HSE06+D3 predicts that Sn3SbI5Cl4 (space group P-1) has a volume per atom of 36.5 Å³ per atom.
r²SCAN+U predicts that Sr12Fe14O33 (space group I-4) has a largest local moment of 3.69 Bohr magnetons, a μ0M of 0.11 T and an E(lowest non-FM order) − E(FM) of -241 meV per magnetic atom.